We ran r2SCAN meta-GGA on the 24 In atoms in InGaZnO4 with an amorphous structure (pristine, quenched model 3) (remark: not checked against measurements; a learned potential made the glass) and found that its mean initial-state ΔE_B(In 1s) for the 12 sites with In–O coordination number 5 (zero at the mean of all In sites) is 0.07 eV and its mean initial-state ΔE_B(In 1s) for the 12 sites with In–O coordination number 6 (zero at the mean of all In sites) is -0.07 eV.